Simulation summary

HSE06-D3(BJ)//r2SCAN+rVV10 gives the etch step (*NH)SiF2(CH3) + HCl(g) → *NH2 + SiClF2(CH3)(g) (HCl breaking the last Si-N back bond) on hydroxylated (101) face of α-cristobalite (SiO$_{2}$) bearing 4.9 Q³ silanols per nm² (1.63 nm² cell) a calculated gap of the thin slab with its surface states (before the step) of 6.91 eV, a highest occupied level of the slab (before the step, relative to vacuum) of -8.01 eV, a lowest unoccupied level of the slab (before the step, relative to vacuum) of -1.10 eV, a calculated gap of the thin slab with its surface states (after the step, with any gaseous product gone) of 6.20 eV, a highest occupied level of the slab (after the step, with any gaseous product gone, relative to vacuum) of -7.46 eV and a lowest unoccupied level of the slab (after the step, with any gaseous product gone, relative to vacuum) of -1.26 eV.
HSE06-D3(BJ)//r2SCAN+rVV10 gives the reaction OH* + N2H4 → NHNH2* + H2O (surface group's replacement) on hydroxylated α-Al$_{2}$O$_{3}$(0001) with 15.3 bridging OH per nm² (1.37 nm² cell) (remark: the product isn't quite the equation's) a calculated gap of the thin slab with its surface states (after the step, with any gaseous product gone) of 4.92 eV, a highest occupied level of the slab (after the step, with any gaseous product gone, relative to vacuum) of -5.60 eV and a lowest unoccupied level of the slab (after the step, with any gaseous product gone, relative to vacuum) of -0.68 eV.
HSE06-D3(BJ)//r2SCAN+rVV10 gives the etch step (*Ge)2(*GeH)SiF + HF(g) + H2O(g) → (*Ge)(*GeH)SiF2 + *GeH + H2O(g) (HF breaking the Si-Ge back bond, with H2O as the proton's relay) on (2×1) Si$_{0.5}$Ge$_{0.5}$(100) with one hydrogen atom chemisorbed on each atom of the surface dimers (at the Si that starts bonded to F at 1.61, Ge at 2.38, Ge at 2.39 and Ge at 2.45 Å, whose 2.39 Å bond breaks, 1.22 nm² cell) (remark: its k-points omit Γ, so the gap may be too wide; one random arrangement of the alloy; the saddle covers only a later part of the step) a calculated gap of the thin slab with its surface states (at the transition state) of 1.83 eV.
HSE06-D3(BJ)//r2SCAN+rVV10 predicts that the etch step (*O)2Si(OH)2 + H2O(g) → (*O)Si(OH)3 + *OH (H2O breaking the Si-O back bond, with a neighbouring group of the surface as the proton's relay; once the site has reacted with 1 H2O) on NH$_{2}$/OH/NH-terminated a-Si$_{2}$N$_{2}$O (1.7, 3.4 and 3.4 groups/nm², respectively) (at the Si that starts bonded to O at 1.60, O at 1.63, O at 1.63 and O at 1.63 Å, whose 1.63 Å bond breaks, 1.18 nm² cell) (remark: one patch of a glass that a learned potential made; one site of one small amorphous model; the surface is metastable, as it has a lower form) has a calculated gap of the thin slab with its surface states (before the step) of 5.28 eV, a highest occupied level of the slab (before the step, relative to vacuum) of -6.56 eV and a lowest unoccupied level of the slab (before the step, relative to vacuum) of -1.28 eV.
HSE06-D3(BJ)//r2SCAN+rVV10 predicts that the etch step *In + *AsH2 + HBr(g) → *In-Br + AsH3(g) (HBr turning AsH2 into AsH3; once the site has reacted with 2 HBr) on clean (110) facet of InAs (1.57 nm² cell) (remark: its k-points omit Γ, so the gap may be too wide; the saddle covers only a later part of the step) has a calculated gap of the thin slab with its surface states (at the transition state) of 1.95 eV.
HSE06-D3(BJ)//r2SCAN+rVV10 gives the etch step (*N)2(*NH)Si(OH) + H2O(g) + H2O(g) → (*N)2Si(OH)2···*NH2 + H2O(g) (H2O adding across the Si-N back bond (to *NH), with a second H2O as the proton's relay) on non-crystalline Si$_{3}$N$_{4}$ with surface concentrations [NH$_{2}$] = 4.3 nm⁻² and [NH] = 4.3 nm⁻² (at the Si that starts bonded to O at 1.64, N at 1.71, N at 1.79 and N at 1.86 Å, 1.16 nm² cell) (remark: one patch of a glass that a learned potential made; one site of one small amorphous model; other bonds change too; the surface is metastable, as it has a lower form) a calculated gap of the thin slab with its surface states (at the transition state) of 4.66 eV.
HSE06-D3(BJ)//r2SCAN+rVV10 gives the etch step Cl2(g) → Cl (held as an anion, near the surface but with no covalent bond to it) + Cl (on the site's neighbour Si), with the surface's Si-Si parted, and Si-H formed (the first reaction of Cl2 near the Si-Si chain bond of (*Si)(*SiH)2SiH) on Si(110), with one H on each top Si atom (1.25 nm² cell) (remark: its k-points omit Γ, so the gap may be too wide; the path was followed in a higher electronic state) a calculated gap of the thin slab with its surface states (with the products adsorbed) of 0.76 eV.
HSE06-D3(BJ)//r2SCAN+rVV10 predicts that the etch step *AlF + HF(g) → *AlF-F + H (on 1 N) (HF splitting its H-F bond) on (0001) face of AlN with 0.75 F per topmost Al atom (at a site with one Al that starts bonded to F at 1.67, N at 1.91, N at 1.93 and N at 1.93 Å, 1.00 nm² cell) (remark: one edge is a state of the slab's back; the polar slab has an unscreened field; the saddle covers only a later part of the step) has a calculated gap of the thin slab with its surface states (at the transition state) of 3.90 eV.
HSE06-D3(BJ)//r2SCAN+rVV10 gives the reaction NH3 → NH2* + H* (dissociative adsorption) on bare monoclinic HfO2(-111) (1.31 nm² cell) a calculated gap of the thin slab with its surface states (before the step) of 5.62 eV, a highest occupied level of the slab (before the step, relative to vacuum) of -7.55 eV, a lowest unoccupied level of the slab (before the step, relative to vacuum) of -1.94 eV, a calculated gap of the thin slab with its surface states (at the transition state) of 5.18 eV and a calculated gap of the thin slab with its surface states (with the products adsorbed) of 4.82 eV.
HSE06-D3(BJ)//r2SCAN+rVV10 predicts that the etch step (*Ge)SiHF2 → *GeH + SiF2(g) (SiF2 leaving) on Ge(111) surface with each topmost Ge atom bonded to one H atom (1.25 nm² cell) (remark: its k-points omit Γ, so the gap may be too wide) has a calculated gap of the thin slab with its surface states (before the step) of 1.82 eV, a highest occupied level of the slab (before the step, relative to vacuum) of -5.10 eV, a lowest unoccupied level of the slab (before the step, relative to vacuum) of -3.28 eV, a calculated gap of the thin slab with its surface states (at the transition state) of 1.72 eV, a calculated gap of the thin slab with its surface states (after the step, with any gaseous product gone) of 1.82 eV and a highest occupied level of the slab (after the step, with any gaseous product gone, relative to vacuum) of -4.87 eV.
HSE06-D3(BJ)//r2SCAN+rVV10 gives the etch step *In + *OH + HCl(g) + H2O(g) → *In-Cl + H2O(g) + H2O(g) (HCl turning OH into H2O, with H2O as the proton's relay) on hydroxylated bixbyite In2O3(111), with 3.4 bridging OH per nm² (1.78 nm² cell) a calculated gap of the thin slab with its surface states (before the step) of 2.70 eV, a highest occupied level of the slab (before the step, relative to vacuum) of -6.47 eV, a lowest unoccupied level of the slab (before the step, relative to vacuum) of -3.77 eV, a calculated gap of the thin slab with its surface states (after the step, with any gaseous product gone) of 2.72 eV, a highest occupied level of the slab (after the step, with any gaseous product gone, relative to vacuum) of -6.82 eV and a lowest unoccupied level of the slab (after the step, with any gaseous product gone, relative to vacuum) of -4.10 eV.
HSE06-D3(BJ)//r2SCAN+rVV10 predicts that the etch step *Ga + *AsH2 + HBr(g) → *Ga-Br + AsH3(g) (HBr turning AsH2 into AsH3, with its Br going to Ga; once the site has reacted with 2 HBr) on clean (110) facet of In$_{0.5}$Ga$_{0.5}$As (1.46 nm² cell) (remark: its k-points omit Γ, so the gap may be too wide; the alloy is an ordered stand-in) has a calculated gap of the thin slab with its surface states (before the step) of 1.97 eV, a highest occupied level of the slab (before the step, relative to vacuum) of -6.02 eV, a lowest unoccupied level of the slab (before the step, relative to vacuum) of -4.05 eV, a calculated gap of the thin slab with its surface states (at the transition state) of 1.91 eV, a calculated gap of the thin slab with its surface states (after the step, with any gaseous product gone) of 1.94 eV and a highest occupied level of the slab (after the step, with any gaseous product gone, relative to vacuum) of -6.26 eV.
HSE06-D3(BJ)//r2SCAN+rVV10 predicts that the reaction O-H* + W(NtBu)2(NMe2)2 → O-W(NtBu)2(NMe2)* + HNMe2 (first ligand exchange) on amorphous InGaZnO4 with 6.9 OH per nm² (1.16 nm² cell) (remark: one patch of a glass that a learned potential made) has a calculated gap of the thin slab with its surface states (before the step) of 3.00 eV, a highest occupied level of the slab (before the step, relative to vacuum) of -6.68 eV, a lowest unoccupied level of the slab (before the step, relative to vacuum) of -3.68 eV, a calculated gap of the thin slab with its surface states (after the step, with any gaseous product gone) of 2.50 eV, a highest occupied level of the slab (after the step, with any gaseous product gone, relative to vacuum) of -5.86 eV and a lowest unoccupied level of the slab (after the step, with any gaseous product gone, relative to vacuum) of -3.36 eV.
HSE06-D3(BJ)//r2SCAN+rVV10 gives the etch step (*C)3SiH + H2O2(g) → (*C)2SiH(OH) + *C(OH) (H2O2 breaking the Si-C back bond) on (0001) face of 4H-SiC with one hydrogen atom bonded to every surface silicon atom (0.98 nm² cell) (remark: on the hexagonally stacked one of this polytype's two terraces) a calculated gap of the thin slab with its surface states (before the step) of 3.44 eV, a highest occupied level of the slab (before the step, relative to vacuum) of -6.51 eV and a lowest unoccupied level of the slab (before the step, relative to vacuum) of -3.07 eV.
HSE06-D3(BJ)//r2SCAN+rVV10 predicts that the reaction As(CH3)3(g) → As(CH3)2* + CH3* (dissociative adsorption; As(CH3)2 goes to the P atom and CH3 to the Ga atom) at two bonded surface atoms (bare Ga and bare P) on pristine (110) facet of GaP (1.25 nm² cell) (remark: its k-points omit Γ, so the gap may be too wide) has a calculated gap of the thin slab with its surface states (before the step) of 2.34 eV, a highest occupied level of the slab (before the step, relative to vacuum) of -6.03 eV, a lowest unoccupied level of the slab (before the step, relative to vacuum) of -3.69 eV, a calculated gap of the thin slab with its surface states (at the transition state) of 1.41 eV and a calculated gap of the thin slab with its surface states (with the products adsorbed) of 2.35 eV.
HSE06-D3(BJ)//r2SCAN+rVV10 predicts that the etch step *Ga + *AsH2 + HBr(g) → *Ga-Br + AsH3(g) (HBr turning AsH2 into AsH3; once the site has reacted with 2 HBr) on clean (110) facet of GaAs (1.35 nm² cell) (remark: its k-points omit Γ, so the gap may be too wide) has a calculated gap of the thin slab with its surface states (before the step) of 2.07 eV, a highest occupied level of the slab (before the step, relative to vacuum) of -6.02 eV, a lowest unoccupied level of the slab (before the step, relative to vacuum) of -3.95 eV, a calculated gap of the thin slab with its surface states (at the transition state) of 2.08 eV, a calculated gap of the thin slab with its surface states (after the step, with any gaseous product gone) of 1.98 eV and a highest occupied level of the slab (after the step, with any gaseous product gone, relative to vacuum) of -6.28 eV.